Relaxed structures from a DFT study of an As vacancy near the interface of HfO2 on GaAs(110)

They can include metastable forms and reference structures, such as a clean host or a free molecule. Learned potentials proposed many of the starting structures, and made any amorphous part.

A periodic cell (As47Ga48H4Hf39O78, charge -4, net moment 1 μB), relaxed in r2SCAN:
216
Lattice="11.3358 0 0 0 12.0234 0 -0.0142 0.5917 27.5038" pbc="T T T"
As 7.189 0.255 0.019
Ga 8.527 2.39 0.143
As 6.93 4.378 0.244
As 1.247 0.118 0.316
Ga 2.846 2.061 0.432
As 1.328 4.057 0.434
Ga 8.718 10.43 0.506
Ga 8.501 6.193 0.606
Ga 2.678 10.175 0.588
As 1.309 8.093 0.712
As 7.358 8.371 0.658
Ga 2.654 6.032 0.813
Ga 5.926 0.236 2.197
As 4.325 2.135 2.395
As 9.881 2.163 2.369
Ga 5.71 4.181 2.394
As 4.344 10.284 2.375
Ga 0.065 0.228 2.472
Ga 0.006 4.09 2.507
As 9.956 6.143 2.547
As 4.356 6.221 2.513
Ga 5.718 8.269 2.516
As 9.989 10.254 2.575
Ga 11.274 8.194 2.716
As 7.094 0.192 4.389
Ga 8.561 2.169 4.43
As 1.504 4.178 4.436
As 7.098 4.154 4.424
Ga 2.912 10.245 4.44
As 1.484 0.215 4.47
Ga 2.964 2.178 4.451
Ga 2.916 6.195 4.538
Ga 8.481 6.167 4.508
As 7.107 8.214 4.517
Ga 8.512 10.237 4.531
As 1.502 8.209 4.563
Ga 5.694 0.192 6.431
As 9.967 2.196 6.432
Ga 0.032 4.214 6.421
Ga 0.049 0.202 6.505
As 4.296 2.205 6.465
Ga 5.779 4.175 6.526
As 4.3 6.171 6.547
As 9.92 6.198 6.476
Ga 0.031 8.189 6.545
Ga 5.684 8.194 6.532
As 4.271 10.209 6.476
As 9.974 10.201 6.498
Ga 8.481 2.269 8.396
As 1.439 4.254 8.392
As 7.184 12.174 8.376
As 1.454 0.254 8.521
Ga 2.917 2.303 8.515
Ga 8.429 6.066 8.467
As 1.449 8.2 8.533
As 7.091 8.166 8.528
Ga 2.826 10.245 8.503
Ga 8.542 10.153 8.508
As 6.953 4.134 8.638
Ga 2.91 6.223 8.63
Ga 5.759 0.236 10.362
As 9.941 2.205 10.398
Ga 0.046 4.191 10.392
As 9.878 6.146 10.469
Ga 0.014 8.117 10.538
Ga 5.527 8.132 10.479
As 4.244 10.242 10.487
As 9.991 10.158 10.528
Ga 4.167 2.022 10.552
As 4.381 5.986 10.554
Ga 0.012 12.229 10.555
Ga 8.425 2.333 12.314
As 6.792 4.097 12.254
Ga 8.238 6.06 12.34
As 7.319 12.154 12.258
As 1.479 4.187 12.384
As 6.987 8.175 12.455
Ga 8.534 10.068 12.506
Ga 2.725 10.219 12.475
Ga 2.939 2.185 12.629
Ga 2.99 6.157 12.568
As 1.438 8.116 12.575
As 1.37 12.258 12.658
Ga 5.645 12.112 13.921
Ga 11.253 4.508 14.156
As 10.006 2.311 14.278
As 9.587 6.237 14.397
Ga 11.135 8.174 14.394
As 4.132 10.222 14.416
Ga 5.749 4.143 14.455
Ga 5.625 8.222 14.515
Ga 11.119 12.173 14.587
As 4.336 2.061 14.669
As 9.755 10.165 14.713
As 4.279 6.148 14.776
H 8.914 2.309 15.332
O 1.075 4.999 15.48
O 6.472 11.672 15.599
H 6.547 8.489 15.756
O 7.041 4.123 15.977
O 0.393 7.994 16.317
O 0.102 0.65 16.506
Hf 4.367 11.938 16.593
Hf 8.338 5.587 16.72
Hf 1.571 6.255 16.79
O 8.662 7.903 17.22
O 9.114 3.817 17.305
Hf 10.239 9.067 17.308
O 6.544 6.301 17.431
Hf 7.224 11.594 17.372
O 3.086 1.167 17.512
O 5.862 1.178 17.492
Hf 10.405 2.29 17.528
O 2.722 10.738 17.469
Hf 6.922 2.852 17.599
O 3.233 7.499 17.627
O 8.534 1.299 17.661
O 2.897 4.917 17.682
O 5.378 10.507 17.791
O 8.982 10.659 17.815
O 5.096 3.773 17.858
Hf 4.637 5.956 17.951
O 0.3 5.581 18.097
Hf 1.302 12.175 18.058
O 1.075 2.48 18.166
Hf 3.203 3.03 18.356
Hf 3.706 9.299 18.465
O 8.723 5.943 18.744
O 0.063 10.431 18.686
Hf 7.427 7.566 18.912
O 10.808 0.964 19.098
O 10.608 7.951 19.064
O 5.281 7.778 19.212
O 7.259 11.801 19.486
O 7.152 3.221 19.631
Hf 10.549 5.939 19.644
Hf 9.333 11.712 19.578
O 10.439 3.522 19.689
O 2.139 9.069 19.855
O 7.685 9.28 19.862
O 1.911 0.679 19.99
O 4.324 2.15 20.027
O 2.249 3.767 20.032
O 4.915 5.253 19.951
O 4.18 10.372 20.208
Hf 0.706 2.436 20.405
Hf 0.152 9.157 20.372
Hf 6.267 10.478 20.611
O 7.248 6.842 20.825
O 8.934 1.269 20.93
Hf 8.781 3.424 20.885
Hf 5.518 3.475 20.922
O 0.658 6.417 21.053
O 10.121 10.62 21.083
Hf 3.475 0.608 21.231
O 9.406 5.313 21.247
Hf 5.256 6.806 21.243
O 3.279 7.08 21.436
Hf 2.251 5.184 21.547
O 5.407 12.099 21.58
O 10.023 8.052 21.697
Hf 3.111 9.172 21.731
O 5.279 8.84 21.861
O 0.159 1.299 22.06
O 0.88 3.718 22.095
O 7.2 4.36 22.073
O 4.094 4.308 22.216
O 1.129 8.93 22.232
O 7.514 10.851 22.313
O 2.869 1.89 22.564
O 5.875 2.322 22.648
Hf 8.18 6.288 22.588
O 3.04 11.072 22.561
Hf 9.184 9.595 22.74
Hf 9.658 0.908 22.826
O 9.317 2.991 22.783
Hf 0.18 7.252 23.081
O 5.84 6.534 23.167
O 7.735 8.287 23.345
O 1.767 5.897 23.378
Hf 6.232 12.278 23.37
Hf 0.928 2.439 23.729
O 9.982 6.072 23.655
O 10.011 11.163 23.793
Hf 4.212 3.065 23.929
Hf 7.579 3.21 23.934
Hf 5.786 8.648 23.904
O 3.524 8.827 23.934
O 7.887 1.148 23.962
O 10.26 8.634 24.182
O 5.524 10.611 24.283
O 4.57 0.966 24.462
O 7.765 5.366 24.459
O 10.702 1.457 24.583
Hf 3.392 11.395 24.553
O 1.714 12.476 24.657
O 2.415 3.23 24.814
O 3.997 5.053 24.779
O 0.174 4.225 24.891
O 5.905 3.536 24.968
Hf 5.818 5.685 25.225
O 0.889 7.303 25.166
Hf 2.026 5.261 25.294
O 0.982 9.914 25.306
Hf 9.785 5.031 25.426
Hf 11.297 11.687 25.393
O 8.8 3.326 25.545
O 5.684 7.636 25.561
Hf 2.554 8.555 25.677
Hf 10.729 8.585 26.091
O 3.433 10.333 26.308
O 3.116 6.781 26.416
O 9.701 6.853 26.538
O 10.028 10.45 26.599
H 3.86 2.622 26.755
H 6.437 8.961 26.969

A periodic cell (As47Ga48H4Hf39O78, charge -4, net moment 1 μB), relaxed in r2SCAN:
216
Lattice="11.3358 0 0 0 12.0234 0 -0.0142 0.5917 27.5038" pbc="T T T"
As 7.196 0.247 0.004
Ga 8.529 2.383 0.147
As 1.248 0.107 0.311
As 6.929 4.368 0.255
Ga 2.843 2.054 0.427
As 1.321 4.049 0.432
Ga 8.72 10.42 0.502
Ga 8.501 6.185 0.607
Ga 2.68 10.164 0.589
As 1.307 8.082 0.712
As 7.356 8.363 0.659
Ga 2.65 6.021 0.811
Ga 5.933 0.226 2.185
As 4.324 2.123 2.389
As 9.88 2.158 2.371
Ga 5.697 4.175 2.402
As 4.345 10.278 2.376
Ga 0.064 0.219 2.465
Ga 0.002 4.084 2.51
As 4.345 6.216 2.515
Ga 5.715 8.26 2.516
As 9.951 6.135 2.553
As 9.989 10.243 2.573
Ga 11.273 8.188 2.718
As 7.092 0.176 4.375
Ga 8.555 2.147 4.431
Ga 2.959 2.167 4.442
As 7.091 4.14 4.439
As 1.501 4.17 4.44
As 1.476 0.206 4.464
Ga 2.89 6.2 4.531
Ga 8.479 6.156 4.519
As 7.103 8.2 4.517
Ga 2.927 10.249 4.455
Ga 8.506 10.225 4.526
As 1.491 8.225 4.574
As 9.955 2.191 6.438
Ga 0.051 4.185 6.446
Ga 0.006 0.169 6.474
Ga 5.788 0.181 6.482
As 4.295 2.146 6.451
Ga 5.692 4.159 6.492
As 4.298 6.189 6.532
As 9.949 6.199 6.474
Ga 5.684 8.226 6.536
As 4.278 10.23 6.491
As 9.907 10.204 6.529
Ga 0.017 8.215 6.559
Ga 8.477 2.106 8.411
As 1.491 4.137 8.412
Ga 2.892 2.057 8.476
As 7.147 4.195 8.462
Ga 8.504 6.224 8.476
As 1.453 8.168 8.537
As 7.09 8.251 8.535
Ga 8.442 10.33 8.539
As 1.384 12.152 8.477
As 6.936 0.237 8.616
Ga 2.871 6.162 8.561
Ga 2.871 10.193 8.567
As 9.958 2.197 10.4
Ga 0.071 4.167 10.393
Ga 4.135 2.246 10.507
Ga 5.674 4.098 10.453
As 9.938 6.165 10.47
Ga 0.027 8.155 10.543
Ga 5.544 8.371 10.493
As 9.958 10.172 10.535
As 4.284 10.475 10.509
As 4.325 6.205 10.55
Ga 0.015 12.205 10.558
As 7.132 12.204 12.013
Ga 8.462 2.169 12.331
As 1.552 4.082 12.353
Ga 8.375 6.235 12.374
Ga 2.769 10.159 12.406
As 7.091 4.186 12.458
As 7.015 8.259 12.463
Ga 8.476 10.242 12.511
Ga 2.98 1.983 12.603
Ga 2.963 6.095 12.631
As 1.455 8.079 12.577
As 1.353 12.161 12.679
Ga 5.708 12.088 13.885
Ga -0.007 4.467 14.138
As 10.046 2.295 14.28
As 9.678 6.223 14.426
Ga 11.179 8.177 14.405
As 4.131 10.227 14.403
Ga 5.703 4.135 14.492
Ga 5.645 8.257 14.515
Ga 11.128 12.144 14.611
As 4.355 2.034 14.652
As 9.766 10.14 14.705
As 4.307 6.165 14.77
H 8.966 2.344 15.344
O 1.151 5.026 15.437
O 6.504 11.649 15.587
H 6.559 8.472 15.772
O 7.041 4.113 15.958
O 0.427 8.007 16.333
O 0.106 0.646 16.522
Hf 4.385 11.925 16.565
Hf 8.346 5.581 16.72
Hf 1.581 6.253 16.797
O 8.674 7.877 17.216
O 9.092 3.798 17.308
Hf 10.244 9.058 17.301
O 6.55 6.284 17.426
Hf 7.232 11.579 17.367
O 3.104 1.153 17.502
O 5.883 1.17 17.471
O 2.732 10.727 17.463
Hf 10.412 2.285 17.55
Hf 6.936 2.844 17.594
O 3.246 7.487 17.625
O 8.554 1.283 17.679
O 2.901 4.911 17.696
O 5.106 3.763 17.846
O 5.387 10.498 17.779
O 8.985 10.639 17.817
Hf 4.646 5.942 17.964
O 0.272 5.55 18.055
Hf 1.318 12.164 18.056
O 1.092 2.467 18.169
Hf 3.215 3.014 18.353
Hf 3.717 9.294 18.456
O 8.726 5.924 18.744
O 0.068 10.419 18.683
Hf 7.434 7.551 18.914
O 10.827 0.952 19.11
O 10.621 7.932 19.059
O 5.292 7.758 19.211
O 7.266 11.785 19.487
O 7.158 3.208 19.63
Hf 10.559 5.922 19.632
Hf 9.343 11.703 19.57
O 10.446 3.499 19.674
O 2.149 9.06 19.85
O 7.693 9.261 19.865
O 1.927 0.665 19.988
O 4.338 2.135 20.022
O 2.262 3.749 20.034
O 4.926 5.235 19.953
O 4.195 10.356 20.203
Hf 0.72 2.418 20.406
Hf 0.16 9.144 20.365
Hf 6.28 10.466 20.614
O 7.256 6.824 20.825
O 8.94 1.256 20.928
Hf 8.789 3.408 20.882
Hf 5.527 3.458 20.927
O 0.669 6.395 21.04
O 10.126 10.605 21.078
Hf 3.487 0.595 21.232
O 9.419 5.297 21.238
Hf 5.265 6.79 21.247
O 3.287 7.063 21.431
Hf 2.259 5.167 21.546
O 5.416 12.084 21.585
O 10.032 8.035 21.693
Hf 3.12 9.157 21.724
O 5.286 8.823 21.861
O 0.168 1.283 22.059
O 0.885 3.703 22.093
O 7.212 4.345 22.073
O 4.105 4.294 22.218
O 1.137 8.912 22.224
O 7.522 10.836 22.317
O 2.878 1.877 22.561
O 5.883 2.307 22.65
Hf 8.192 6.272 22.587
O 3.048 11.056 22.556
Hf 9.192 9.579 22.736
Hf 9.665 0.892 22.823
O 9.325 2.977 22.781
Hf 0.186 7.237 23.077
O 5.847 6.517 23.169
O 7.743 8.27 23.342
O 1.774 5.883 23.376
Hf 6.24 12.263 23.376
Hf 0.932 2.425 23.729
O 9.991 6.055 23.653
O 10.02 11.147 23.788
Hf 4.219 3.051 23.931
Hf 7.59 3.196 23.935
Hf 5.793 8.632 23.904
O 3.529 8.814 23.934
O 7.896 1.134 23.961
O 10.269 8.619 24.177
O 5.531 10.595 24.284
O 4.574 0.95 24.461
O 7.774 5.352 24.46
O 10.707 1.442 24.581
Hf 3.396 11.377 24.55
O 1.719 12.461 24.653
O 2.42 3.217 24.81
O 4.004 5.039 24.782
O 0.18 4.21 24.889
O 5.914 3.521 24.968
Hf 5.825 5.668 25.227
O 0.894 7.288 25.163
Hf 2.031 5.247 25.293
O 0.987 9.899 25.304
Hf 9.793 5.016 25.43
Hf 11.303 11.673 25.391
O 8.807 3.312 25.548
O 5.69 7.62 25.56
Hf 2.558 8.541 25.675
Hf 10.732 8.571 26.089
O 3.436 10.319 26.307
O 3.119 6.767 26.416
O 9.7 6.843 26.538
O 10.031 10.435 26.594
H 3.858 2.619 26.75
H 6.436 8.95 26.97

A periodic cell (As47Ga48H4Hf39O78, charge -3), relaxed in r2SCAN:
216
Lattice="11.3358 0 0 0 12.0234 0 -0.0142 0.5917 27.5038" pbc="T T T"
Ga 8.234 2.283 0.117
As 1.247 0.113 0.298
As 6.908 4.387 0.269
Ga 2.837 2.058 0.422
As 1.315 4.055 0.414
Ga 8.703 10.39 0.49
Ga 8.506 6.181 0.626
As 7.339 8.338 0.649
Ga 2.667 10.165 0.58
As 1.294 8.09 0.708
Ga 2.632 6.035 0.801
Ga 5.852 0.2 2.212
As 9.819 2.189 2.197
Ga 0.024 0.238 2.417
As 4.295 2.131 2.394
Ga 5.672 4.183 2.416
As 4.308 10.255 2.378
Ga 11.313 4.103 2.471
As 4.317 6.212 2.506
Ga 5.694 8.25 2.516
As 9.945 6.156 2.559
As 9.959 10.261 2.561
Ga 11.261 8.209 2.71
Ga 8.511 2.174 4.326
As 1.432 0.223 4.434
As 7.064 0.186 4.366
Ga 2.928 2.172 4.447
As 1.461 4.165 4.415
As 7.069 4.16 4.421
Ga 2.866 10.248 4.435
Ga 2.873 6.187 4.53
Ga 8.457 6.169 4.515
As 7.079 8.209 4.511
Ga 8.482 10.232 4.523
As 1.471 8.207 4.562
As 9.929 2.19 6.341
Ga 5.666 0.196 6.422
Ga -0.004 4.207 6.407
Ga 0.013 0.2 6.482
As 4.263 2.203 6.457
Ga 5.744 4.172 6.528
As 4.266 6.167 6.532
As 9.893 6.195 6.478
Ga 0.001 8.187 6.547
Ga 5.646 8.195 6.525
As 4.237 10.217 6.46
As 9.943 10.197 6.485
Ga 8.456 2.267 8.34
As 1.41 4.248 8.377
As 7.161 12.174 8.358
As 1.419 0.255 8.498
Ga 2.885 2.296 8.514
Ga 8.398 6.066 8.47
As 1.426 8.202 8.526
As 7.058 8.166 8.517
Ga 8.514 10.15 8.502
Ga 2.797 10.25 8.495
As 6.929 4.126 8.63
Ga 2.879 6.22 8.622
Ga 5.74 0.24 10.351
As 9.915 2.208 10.353
Ga 0.022 4.191 10.383
Ga 4.148 2.025 10.548
As 4.361 5.982 10.539
As 9.857 6.149 10.465
Ga 5.5 8.135 10.476
Ga 11.329 8.12 10.534
As 4.221 10.249 10.477
As 9.968 10.159 10.519
Ga 11.321 12.234 10.542
As 7.304 12.157 12.245
Ga 8.408 2.337 12.284
As 6.776 4.104 12.258
Ga 8.221 6.066 12.34
As 1.456 4.189 12.379
As 6.966 8.178 12.452
Ga 8.516 10.07 12.504
Ga 2.709 10.232 12.472
Ga 2.925 2.192 12.628
Ga 2.971 6.156 12.555
As 1.428 8.123 12.565
As 1.35 12.268 12.646
Ga 5.642 12.118 13.918
Ga 11.235 4.501 14.158
As 9.979 2.311 14.261
As 9.579 6.245 14.393
Ga 11.134 8.175 14.391
As 4.122 10.233 14.415
Ga 5.739 4.145 14.463
Ga 5.605 8.224 14.514
Ga 11.109 12.185 14.585
As 4.327 2.064 14.672
As 9.752 10.17 14.715
As 4.256 6.151 14.772
H 8.873 2.314 15.298
O 1.044 4.973 15.502
O 6.479 11.677 15.599
H 6.53 8.484 15.755
O 7.041 4.128 15.991
O 0.405 7.984 16.312
O 0.115 0.672 16.511
Hf 4.386 11.945 16.588
Hf 8.345 5.588 16.715
Hf 1.593 6.246 16.775
O 8.672 7.927 17.221
O 9.127 3.821 17.305
Hf 10.26 9.076 17.297
O 6.558 6.312 17.443
Hf 7.24 11.598 17.369
O 3.115 1.171 17.529
O 5.892 1.189 17.491
Hf 10.427 2.301 17.541
O 2.743 10.745 17.473
Hf 6.952 2.861 17.618
O 3.258 7.502 17.64
O 8.564 1.302 17.69
O 2.926 4.91 17.673
O 5.402 10.512 17.795
O 8.995 10.661 17.835
O 5.129 3.78 17.892
Hf 4.655 5.958 17.966
O 0.351 5.587 18.123
Hf 1.322 12.186 18.058
O 1.099 2.483 18.179
Hf 3.236 3.032 18.363
Hf 3.728 9.309 18.463
O 8.753 5.96 18.733
O 0.092 10.44 18.674
Hf 7.457 7.579 18.907
O 10.831 0.974 19.114
O 10.636 7.963 19.059
O 5.301 7.78 19.232
O 7.273 11.815 19.495
Hf 10.573 5.95 19.642
Hf 9.345 11.734 19.577
O 7.187 3.238 19.661
O 10.454 3.52 19.7
O 2.167 9.079 19.861
O 7.695 9.28 19.897
O 1.934 0.681 19.998
O 2.281 3.762 20.039
O 4.915 5.25 19.982
O 4.362 2.148 20.055
O 4.205 10.392 20.215
Hf 0.731 2.438 20.404
Hf 0.174 9.178 20.358
Hf 6.289 10.499 20.623
O 7.272 6.826 20.818
Hf 8.808 3.42 20.92
Hf 5.547 3.476 20.949
O 8.948 1.282 20.968
O 0.685 6.405 21.064
O 10.139 10.631 21.076
Hf 3.501 0.601 21.235
O 9.424 5.314 21.245
Hf 5.281 6.828 21.229
Hf 2.29 5.18 21.546
O 3.305 7.083 21.454
O 5.433 12.111 21.618
O 10.057 8.059 21.682
Hf 3.133 9.179 21.731
O 5.299 8.851 21.873
O 0.177 1.303 22.07
O 0.919 3.713 22.103
O 7.234 4.348 22.119
O 4.117 4.277 22.246
O 1.15 8.94 22.232
O 7.547 10.871 22.334
O 2.906 1.87 22.591
Hf 8.19 6.279 22.575
O 3.066 11.069 22.571
O 5.948 2.324 22.701
Hf 9.208 9.595 22.728
Hf 9.686 0.908 22.848
O 9.347 3.007 22.851
Hf 0.218 7.262 23.056
O 5.884 6.52 23.165
O 7.754 8.286 23.335
O 1.803 5.904 23.377
Hf 6.277 12.28 23.399
O 10.006 6.076 23.625
Hf 0.96 2.433 23.727
O 10.046 11.158 23.79
Hf 5.811 8.656 23.904
O 3.545 8.831 23.942
O 7.931 1.148 24.037
Hf 4.24 3.047 23.956
Hf 7.616 3.193 23.996
O 10.266 8.621 24.177
O 5.556 10.61 24.302
O 4.607 0.963 24.489
O 7.827 5.337 24.477
O 10.731 1.461 24.603
Hf 3.427 11.393 24.556
O 1.736 12.455 24.664
O 2.436 3.231 24.821
O 4.025 5.049 24.791
O 0.194 4.236 24.877
O 5.939 3.538 25.007
Hf 5.839 5.69 25.192
O 0.896 7.291 25.159
Hf 2.048 5.265 25.284
O 0.974 9.893 25.318
Hf 9.831 5.099 25.378
Hf 11.318 11.687 25.397
O 5.701 7.628 25.557
Hf 2.56 8.551 25.671
O 8.832 3.381 25.772
Hf 10.74 8.592 26.082
O 3.433 10.327 26.309
O 3.125 6.782 26.416
O 9.748 6.804 26.555
O 10.02 10.446 26.59
H 3.864 2.624 26.754
H 6.427 8.917 26.955
As 7.048 0.721 27.497

A periodic cell (As47Ga48H4Hf39O78, charge -3), relaxed in r2SCAN:
216
Lattice="11.3358 0 0 0 12.0234 0 -0.0142 0.5917 27.5038" pbc="T T T"
Ga 8.251 2.281 0.136
As 1.263 0.117 0.304
As 6.92 4.386 0.269
As 1.331 4.056 0.425
Ga 2.859 2.063 0.452
Ga 8.715 10.398 0.505
Ga 8.52 6.178 0.639
Ga 2.686 10.171 0.583
As 1.309 8.092 0.7
As 7.359 8.338 0.656
Ga 2.649 6.036 0.803
Ga 5.87 0.209 2.205
As 9.846 2.19 2.208
Ga 0.06 0.244 2.445
As 4.305 2.126 2.438
Ga 5.681 4.172 2.422
As 4.326 10.258 2.38
Ga 0.013 4.094 2.506
As 4.335 6.21 2.508
Ga 5.712 8.251 2.525
As 9.969 6.146 2.564
As 9.986 10.267 2.563
Ga 11.273 8.209 2.708
As 7.095 0.18 4.346
Ga 8.543 2.165 4.343
As 7.092 4.152 4.418
Ga 2.874 10.267 4.441
As 1.454 0.247 4.472
As 1.488 4.136 4.455
Ga 2.864 6.175 4.521
Ga 8.483 6.156 4.525
As 1.49 8.214 4.549
As 7.113 8.207 4.517
Ga 8.516 10.24 4.532
Ga 3.015 2.164 4.578
Ga 5.64 0.272 6.352
As 9.966 2.191 6.365
Ga 5.628 4.079 6.427
Ga 0.111 4.176 6.537
As 4.27 6.16 6.513
As 9.966 6.172 6.462
Ga 0.011 8.198 6.527
Ga 5.623 8.208 6.488
As 4.248 10.239 6.458
As 9.99 10.228 6.488
Ga 0.114 0.22 6.601
As 4.168 2.164 6.706
As 7.126 12.156 8.313
Ga 8.494 2.182 8.356
As 1.617 3.973 8.437
As 7.091 4.203 8.402
Ga 8.496 6.194 8.431
Ga 2.743 6.118 8.496
As 1.433 8.189 8.497
As 7.07 8.202 8.467
Ga 8.537 10.177 8.472
Ga 2.72 10.287 8.452
As 1.591 0.409 8.558
Ga 5.583 12.182 10.215
As 9.964 2.197 10.331
Ga 0.075 4.207 10.271
Ga 5.508 4.167 10.303
As 9.896 6.158 10.442
Ga 5.582 8.225 10.438
As 4.162 10.183 10.437
Ga 0.033 12.183 10.436
As 4.214 6.225 10.496
Ga 0.008 8.134 10.496
As 9.964 10.154 10.504
Ga 4.271 2.134 10.583
As 7.208 12.16 12.134
Ga 8.437 2.257 12.204
As 1.414 4.162 12.349
Ga 8.321 6.187 12.322
As 6.948 4.174 12.366
As 6.971 8.214 12.446
Ga 2.795 2.105 12.496
Ga 8.51 10.115 12.465
Ga 2.705 10.22 12.459
Ga 2.913 6.105 12.61
As 1.424 8.109 12.553
As 1.276 12.206 12.639
Ga 5.636 12.1 13.886
Ga 11.223 4.488 14.145
As 9.929 2.303 14.216
As 9.592 6.256 14.403
Ga 11.139 8.188 14.384
As 4.113 10.226 14.405
As 4.274 2.04 14.546
Ga 5.654 4.128 14.475
Ga 5.6 8.233 14.498
Ga 11.074 12.187 14.587
As 9.729 10.162 14.697
As 4.248 6.157 14.76
H 8.841 2.318 15.272
O 1.036 4.983 15.485
O 6.482 11.7 15.568
H 6.533 8.462 15.736
O 7.001 4.124 15.946
O 0.389 7.995 16.311
O 0.067 0.712 16.512
Hf 4.36 11.958 16.56
Hf 8.309 5.599 16.701
Hf 1.558 6.246 16.781
O 8.645 7.923 17.213
O 9.069 3.819 17.287
Hf 10.23 9.083 17.287
O 6.526 6.308 17.425
Hf 7.212 11.605 17.352
O 3.083 1.198 17.474
O 5.861 1.199 17.457
O 2.722 10.766 17.461
Hf 10.391 2.32 17.582
Hf 6.923 2.871 17.6
O 3.235 7.508 17.621
O 8.535 1.309 17.701
O 2.892 4.921 17.686
O 5.372 10.521 17.747
O 8.967 10.668 17.817
O 5.097 3.786 17.857
Hf 4.627 5.963 17.973
Hf 1.293 12.203 18.041
O 0.295 5.572 18.101
O 1.077 2.486 18.186
Hf 3.211 3.035 18.363
Hf 3.706 9.32 18.444
O 8.723 5.958 18.719
O 0.069 10.442 18.654
Hf 7.426 7.578 18.903
O 10.614 7.967 19.049
O 10.811 0.964 19.122
O 5.278 7.774 19.218
O 7.237 11.809 19.479
O 7.159 3.24 19.646
Hf 10.543 5.965 19.636
Hf 9.312 11.731 19.572
O 10.42 3.495 19.675
O 2.15 9.09 19.846
O 7.679 9.281 19.878
O 1.926 0.687 19.977
O 4.348 2.15 20.036
O 2.261 3.758 20.041
O 4.908 5.245 19.969
O 4.203 10.383 20.197
Hf 0.157 9.185 20.347
Hf 0.712 2.433 20.408
Hf 6.277 10.493 20.632
O 7.253 6.828 20.812
Hf 8.781 3.415 20.913
O 8.921 1.274 20.962
Hf 5.531 3.471 20.951
O 0.668 6.4 21.05
O 10.12 10.63 21.066
Hf 3.487 0.605 21.228
O 9.406 5.307 21.229
Hf 5.262 6.814 21.237
O 3.287 7.081 21.437
Hf 2.265 5.178 21.547
O 5.416 12.109 21.613
O 10.044 8.059 21.675
Hf 3.121 9.177 21.719
O 5.287 8.842 21.863
O 0.165 1.296 22.066
O 0.89 3.712 22.098
O 7.22 4.349 22.112
O 4.106 4.288 22.237
O 1.137 8.938 22.215
O 7.538 10.871 22.328
O 2.893 1.879 22.574
Hf 8.177 6.278 22.57
O 3.049 11.069 22.553
O 5.929 2.324 22.692
Hf 9.2 9.592 22.731
Hf 9.672 0.903 22.845
O 9.332 3.003 22.837
Hf 0.209 7.264 23.057
O 5.871 6.518 23.164
O 7.742 8.286 23.327
O 1.788 5.899 23.374
Hf 6.26 12.284 23.396
O 9.996 6.072 23.612
Hf 0.944 2.435 23.73
O 10.037 11.157 23.788
Hf 5.794 8.653 23.901
O 3.534 8.829 23.929
O 7.918 1.148 24.029
Hf 4.231 3.052 23.953
Hf 7.617 3.194 24.005
O 10.262 8.618 24.175
O 5.54 10.61 24.286
O 4.59 0.963 24.48
O 7.815 5.344 24.472
Hf 3.409 11.391 24.547
O 10.716 1.461 24.598
O 1.725 12.465 24.649
O 2.427 3.23 24.816
O 4.019 5.046 24.787
O 0.185 4.238 24.88
O 5.932 3.536 25
Hf 5.832 5.688 25.205
O 0.895 7.294 25.152
Hf 2.043 5.264 25.292
O 0.975 9.9 25.303
Hf 9.823 5.107 25.376
Hf 11.314 11.691 25.401
O 5.695 7.629 25.554
Hf 2.558 8.552 25.673
O 8.829 3.386 25.759
Hf 10.743 8.595 26.085
O 3.436 10.33 26.294
O 3.127 6.781 26.404
O 9.754 6.809 26.552
O 10.029 10.448 26.589
H 3.879 2.641 26.774
H 6.453 8.919 26.957
As 7.065 0.723 27.486
